DFT results

crystal & space group & case & theory & remark & net spin moment of the cell [μB] & largest spin moment on one atom [μB] \\
\hline
monoclinic YSc$_{5}$InN$_{7}$ & No. 8 & C atom occupying a N lattice site (site 3 of 7), 1 in 28 & r²SCAN+D3(BJ)-ATM & doubtful: the moment doesn't fit the electron count, so bands are partly filled on this k-mesh & 0.667 & 0.207 \\